Tm8Ni3Pt21 (space group Fm-3m) / r²SCAN / shear modulus 83 GPa / Young's modulus 217 GPa
Ni20Sn2GeB6 (space group Fm-3m) / r²SCAN / shear modulus 78 GPa / Young's modulus 211 GPa
K5TlBi4Se2S8 (space group R-3m) / r2SCAN+rVV10 / shear modulus 23 GPa / Young's modulus 59 GPa
ordered BeSn0.5Si0.5P2 (space group I-4) / r²SCAN / shear modulus 63 GPa / Young's modulus 154 GPa
Sn5O6 (space group P21) / r²SCAN / shear modulus 17 GPa / Young's modulus 40 GPa
double perovskite Ba2MgMoO6 / r2SCAN+U / shear modulus 82 GPa / Young's modulus 204 GPa
PbScIn5Hf(BO3)8 (space group R3) / r²SCAN / shear modulus 62 GPa / Young's modulus 163 GPa
Sc3Ga5O12 (space group Ia-3d) / r²SCAN / shear modulus 86 GPa / Young's modulus 223 GPa